crystal & symmetry & system & theory & remark & result \\
\hline
BPSG dielectric containing three boron and two phosphorus atoms per 14 silicon atoms (represented by Si28B6P4O75) & - & reaction B-O + HCl → B-Cl + H-O of one molecule with one B-O bond, for one 1.37 Å B–O bond chosen for a low-energy transition state, attacked B bonded to 3 O, leaving O bonded to 1 B and 1 Si with a bond angle of 127° & r2SCAN+rVV10 & the glass is a bond-switching model; the attacked bond doesn't fully break & transition-state ΔZPE with respect to the free molecule and the bare glass 0.01 eV; ZPVE contribution to the reaction energy ΔE_r (w.r.t. the gas-phase reactant and guest-free glass) 0.13 eV \\
[Hg(C3H4N2)(OH)(H2O)]⁺ in aqueous solution & - & T-shaped, singlet, ligand bound by 1 ring N, protonated at ring N; ligand, in any protonation state: pyrazole & B3LYP-D4/C-PCM with no outer waters & - & O–H bond length for the most positively charged H 0.970 Å; vibrational zero-point energy 286.5 kJ mol⁻¹; Hg coordination number 3 \\
Mo(110) slab with a p(2×1) array of O adatoms in threefold-coordinated hollows (½ monolayer) & - & O atom (bonded to C, and to 2 Mo of the surface; O-C 1.19 Å, O-surface Mo 2.40 to 2.56 Å) of intact adsorbed Mo(CO)6, surface coverage 0.89 nm⁻² & RPBE ΔSCF on r2SCAN+rVV10 geometries & not checked against measurements; at best metastable, as a reacted form is lower & core-level shift (CLS) of O 1s, after addition of the surface's pre-adsorption work function, with respect to O bound to C in the free hexacarbonylmolybdenum(0) molecule -2.06 eV \\
Al adatom on a free-standing 1T-PtS2 monolayer containing a single top-layer S vacancy & - & - & HSE06+rVV10 on r2SCAN+rVV10 geometries & the same calculation in r2SCAN+rVV10 missed its lab check; may not be converged & penetration transition-state energy vs. free atom -1.85 eV; energy at the through-sheet saddle point with respect to an adatom on the defect-free sheet -0.18 eV \\
CoSi2(223) & - & fluorite structure, unreconstructed, vicinal to (111), terraces terminated by a complete Si-Co-Si trilayer, third most stable edge termination in PBEsol at mid-range chemical potentials, lowest-coordinated atom 4-fold Co, Si deficit of 1 per period relative to bulk plus terraces & LDA on rescaled PBEsol geometries & not checked against measurements & surface energy (chemical potentials midway between the pure elements' limits) 2.24 J m-2 \\
Pca2_1 HfO2 (010) slab in vacuum (6 cation layers) & - & c-axis polarization, 2 NH3 added to each side of the slab, in-plane cell area 26 Å² & LDA on r2SCAN+rVV10 geometries & not checked against measurements; sensitive to the arrangement of H & absolute difference in E_vac between the top and bottom surfaces 0.01 eV \\
clean (2 × 1) Si(001) surface & - & band of the symmetric Ge-Si stretch of SiH2 bonded to two Ge (one mode per cell) at the reacting site after the step SiH2(g) → SiH2* (at neighbouring atoms of two dimers in one row (bare Ge and bare Ge)), lateral cell size 2.4 nm² & r2SCAN+rVV10 & not checked against measurements; this method's intensities are noisy on Si and Ge, and weak ones by twofold or more; the product may have lower forms; less sure, as it couples to atoms that were held & IR intensity per cell from the dynamic dipole normal to the surface 0.3 km/mol \\
Mo on Ta(110) in pseudomorphic registry & - & - & PBEsol & the same calculation in r2SCAN+rVV10 missed its lab check on wetting & energy per atom to add ML 1, referenced to strain-free bulk metal (negative if wetting) 0.11 eV; energy change per atom on transferring metal from its unstrained bulk to monolayer 2 0.07 eV; energy change per atom on transferring metal from its unstrained bulk to monolayer 3 0.08 eV; γ(1 ML/substrate) − γ(bare substrate), with μ_metal = E_bulk 0.23 J m-2; E_b(1 ML) = (E_slab + N E_atom − E_ML/slab)/N 7.01 eV; energy per atom to bury the first monolayer beneath the top substrate layer -0.21 eV \\
bare TiN(100) slab & - & reaction Ru(dmbd)(CO)3 → Ru(dmbd)(CO)2* + CO* (Ru(dmbd)(CO)3 = tricarbonyl(2,3-dimethylbutadiene)ruthenium) at a full inhibitor layer of aniline (bound by aniline → C6H6N* + ½ H2; 4.5 per nm²), less one molecule per cell,, lateral cell area: 1.78 nm² & rev-vdW-DF2//r2SCAN+rVV10 & not checked against measurements & transition-state energy relative to the separated reactants 0.95 eV; activation barrier relative to the adsorbed state 1.21 eV; change in transition-state energy due to the inhibitor (inhibited − uninhibited, most favorable site on each) 1.51 eV; E(adsorbed products) − E(separated reactants) 0.89 eV \\
excess K atom dissolved in fluorosilicate glass (SiOF) at 7% F & - & in charge state +1, E_F = (E_VBM + E_CBM)/2, averaged over the most favourable site per cell & PBEsol on r2SCAN geometries & not checked against measurements; the glass is a bond-switching model & solution energy with bulk potassium as the reference state -2.32 eV; E_sol (ref. free K atom) -3.24 eV \\
MoN & Pnma, orthorhombic & substitutional copper impurity at the nitrogen site, rich limits from the elemental reference phases or the onset of spontaneous vacancy formation, neglecting secondary compound phases & r2SCAN & not checked against measurements; the perfect host can distort, which makes this less sure & Cu impurity formation energy in the Mo-rich limit, referenced to bulk Cu 4.03 eV; Cu impurity formation energy in the N-rich limit, referenced to bulk Cu 5.06 eV \\
InGaZnO4 quenched into the amorphous state at 270 K ps⁻¹ & - & O atom (bonded to 1 In and 2 Ga at 1.84 to 2.13 Å), undefected host, quenched structure no. 3 & r2SCAN with semicore states & such values missed their lab check; a learned potential made the glass & C_Q (e²qQ/h) of ¹⁷O 5.83 MHz \\